{"formula": "SbAsV2O8", "sg": "P2", "xc": "PBEsol", "formation energy [eV/atom]": -1.90}